DFT results

With DFT-r2SCAN, we obtain for the (11-20) surface of RuLiRbF6 in P312 (10.6 Å film) an EA of 5.96 eV. Calculations on the (100) surface of Sr5N2S2 in C2/m (11.3 Å film) with DFT-HSE06 yield an EA of 1.83 eV. With DFT-HSE06, we obtain for the (010) surface of Pb3S2Te in C2/c (19.5 Å film) an EA of 4.10 eV. Calculations on a 2D sheet of ZrTeHI in R3m (2 layers) with r2SCAN+D3(BJ) (remark: doubtful) yield an EA of 2.73 eV. With r2SCAN+SOC, we obtain for the (100) surface of TlAgI2 in I4/mcm (8.2 Å film) an EA of 4.30 eV. With vdW-DF3-opt2, we obtain for a sheet of HfZrS2Se2 in Cm (1 layer) an EA of 5.27 eV. Calculations on the (100) surface of RaLi2GeSe4 in I-42m (3.5 Å film) with DFT-r2SCAN yield an EA of 3.63 eV. With TASK, we obtain for the (001) surface of MoCsO3 in P2_1/m (14.2 Å film) an EA of 1.01 eV. With HISS, we obtain for the (010) surface of HgSbTeI in Cm (10.6 Å film) an EA of 3.87 eV. With r2SCAN+rVV10, we obtain for a 2D sheet of SnZrHfSe6 in R3 (2 layers) an EA of 5.72 eV. With DFT-PBEsol, we obtain for the (10-11) surface of Ru2SrO6 in P-31m (6.8 Å film) an EA of 4.56 eV. Calculations on the (11-20) surface of Bi2CdK4 in R-3m (15.2 Å film) with N12-SX yield an EA of 2.32 eV. With DFT-PBEsol, we obtain for the (001) surface of ZrCs2Cl4Br2 in C2/m (12.2 Å film) an EA of 3.24 eV. With vdW-DF3-opt1, we obtain for a 2D sheet of AlGaSeS in P3m1 (1 layer) (remark: doubtful) an EA of 3.62 eV. With DFT-r2SCAN, we obtain for the (10-10) surface of In2S3 in R-3c (3.8 Å film) an EA of 4.34 eV. Calculations on the (100) surface of Ag2KPSe4 in I-42m (13.7 Å film) with HISS yield an EA of 3.30 eV.